DFT results

Crystal & Symmetry & Case & Method & Remark & ΔE$_b$ for e⁻ capture (Marcus), initial charge state +6 [eV] \\
\hline
monoclinic HfO2 & P21/c & Se on O's site, on the O site with 3 Hf neighbours at a mean 2.08 Å, net spin 0 μB at charge +6 and 1 μB at charge +5, in a metastable form at charge +5 & HISS & it has rearranged away from the named sites; one charge is never the lowest (negative U); an unsure charge correction; such barriers missed their lab check, and real ones can be far lower & 0.60 \\